Calculated properties

We ran r²SCAN+rVV10 on the reaction C3H9OSi* + H2 → C3H10OSi + H* at a full inhibitor layer of (diethylamino)trimethylsilane (bound by SiMe3(NEt2) + H* → SiC3H9* + C4H11N; 2.7 per nm²) on a-Al₂O₃ (7.2 OH/nm²) (A = 1.11 nm² per cell) (remark: one patch of a glass that a learned potential made; the slab has a lower form) and found that its H-O distance at the transition state (a bond that the reaction forms) is 1.17 Å, its H-Al distance at the transition state (a bond that the reaction forms) is 1.78 Å, its H-H distance at the transition state (a bond that the reaction breaks) is 1.10 Å, its O-Al distance at the transition state (a bond that the reaction breaks) is 1.92 Å, its lower bound on the transition state's imaginary frequency is 983 cm-1 and its zero-point correction to the transition-state energy (relative to the separated reactants) is 0.15 eV. We ran r²SCAN on an In atom (neighbours O at 2.10, 2.17 and 2.28 Å; nearest metal Zn at 3.33 Å; 2.19 Å from the defect) with the most spin in its sphere at an O vacancy holding one H (charge 0; as H on metal; the missing O was bonded to 2 In and 1 Zn; nearest metals Zn at 1.9 Å, In at 2.2 Å, In at 2.2 Å, In at 3.2 Å and Zn at 3.2 Å) in low-density a-InGaZnO₄ (ρ = 5.53 g/cm³) (remark: a learned potential made the glass; it may ionize in a larger cell; this form is never the stable one in HSE06) and found that its net s spin on the atom (in its PAW sphere) is 0.264 electrons, its net p spin on the atom (in its PAW sphere) is 0.079 electrons and its net d spin on the atom (in its PAW sphere) is -0.006 electrons. We ran r²SCAN on a free-standing 0.78 nm thick (001) film of MoSi2 (space group I4/mmm) (6 atomic layers, both faces Si-terminated and cut 1.29 Å above the next Mo layer, with 9.7 F atoms/nm² adsorbed in an ordered layer on the top face, 300 K, current along [010]) (remark: not checked against measurements) and found that its ballistic conductance per width is 5.07 G₀/nm, its ballistic conductance per cross-sectional area is 0.502 ×10¹⁵ S/m², its ratio to the bulk's ballistic conductance per area is 4.64 and its ratio to the bulk's conductivity (at the same constant relaxation time) is 3.32. We ran r²SCAN + Landauer transport on Mn substituting for Al at the Σ5 (310)[001] symmetric tilt grain boundary in L12 Al₃Sc (0.95 solute atoms/nm²) (remark: this method missed its lab check on pure metals' clean boundaries; what a magnetic solute adds depends strongly on the functional; may not be converged) and found that its specific resistance added to the clean boundary's is 0.090 fΩ m², its specific resistance is 1.88 fΩ m², its mean electron reflection probability is 52.2 % and its Landauer conductance per area is 0.2768 ×10¹⁵ S/m². When CHCHCHC adsorbed on N-precovered Rh(111) with 4.0 N atoms per nm² (in-plane cell area 1.01 nm²) is calculated with r²SCAN+rVV10//rev-vdW-DF2 (remark: the same calculation in rev-vdW-DF2 missed its lab check on clean surfaces; the layer rearranges into a higher form than its reference, and a lower one may exist; the slab's lower magnetic state isn't used), the formation energy (against CH4(g) and H2(g)) is 4.68 eV and the change in adsorption energy from the clean surface (positive if weaker) is 0.67 eV. We ran ωB97M-V//ωB97X-D3(BJ) on the gas-phase dissociation BMe(NEtMe)⁺ → BMe + NEtMe⁺ (rearranged) (remark: not checked against measurements) and found that its dissociation energy at 0 K is 3.79 eV. We ran r²SCAN on NbC (space group Fm-3m) and found that its Bader charge of Nb (on the site beside 6 C) is 1.83 e and its Bader charge of C (on the site beside 6 Nb) is -1.83 e. We ran r²SCAN+rVV10//rev-vdW-DF2 on the reaction AlBr2* → AlBr* + Br* on Al-terminated Al3Ta(110) (remark: the same calculation in rev-vdW-DF2 missed its lab check) and found that its activation barrier from the adsorbed reactant is 0.70 eV.